First-principles data

crystal, symmetry, system, method, remark, E_f [eV/atom]
Hg3SeTe2, Imm2, -, r²SCAN+D3(BJ)-ATM+SOC, doubtful: it includes the strain energy of another functional's geometry, -0.22
CaMg3O8, R-3, -, DFT-r2SCAN, -, -1.98
Ca2HFBrCl, I2_12_12_1, -, rVV10, -, -2.47
α-magnesium orthogermanate, -, -, SevenNet-0 (machine-learned potential), -, -2.36
MoIr5, C2/m, -, MS-PBEl, doubtful: it includes the strain energy of another functional's geometry, -0.19
CaTl2Br4, C2/m, -, r²SCAN+SOC, doubtful: it includes the strain energy of another functional's geometry, -1.60
AgHg2GaS2Se2, Cm, -, DFT-HSE06, -, -0.38
TaTe2Se2, Pma2, -, MACE-MPA-0 (machine-learned potential), -, -0.40
Nb4Ir5Zn, P4/mmm, -, DFT-HSE06, doubtful: it includes the strain energy of another functional's geometry, -0.59
MnFeNi6, P4/mmm, -, SevenNet-l3i5 (machine-learned potential), -, -0.09
Ta4Pt4Si3Ge, Pm, -, DFT-r2SCAN, -, -0.68
CsScCdCl6, P312, -, r²SCAN+SOC, doubtful: it includes the strain energy of another functional's geometry, -2.09
Hf6VSb2, P-62m, -, DFT-r2SCAN, -, -0.37
Mg2Au3Ag4, C2/m, -, r²SCAN+SOC, -, -0.27
Sr2Mg2GaSn, P2_1/m, -, optB86b-vdW, doubtful: it includes the strain energy of another functional's geometry, -0.48
Hg2SnGeAs4, I-4, -, DFT-PBEsol, -, 0.02
AuCuSn2, R-3, -, r²SCAN+SOC, doubtful: it includes the strain energy of another functional's geometry, -0.06
Mg8SiGe3O16, Pm, -, DFT-r2SCAN, -, -2.73
PtPd2Al, I4/mcm, -, DFT (LDA), doubtful: it includes the strain energy of another functional's geometry, -0.67
Cs3Rb2CuSb2, R-3m, -, BLYP, -, -0.54
Cd3ZnSe3Te, Cm, -, DFT-r2SCAN, -, -0.70
CoNiPt2Se8, P1, -, rVV10, -, -0.31
AuGaSe2, P42/m, -, DFT-HSE06, -, -0.50
RhTeBr, P2_1/m, "isolated sheet, 1L nanosheet", r²SCAN+D3(BJ), -, -0.52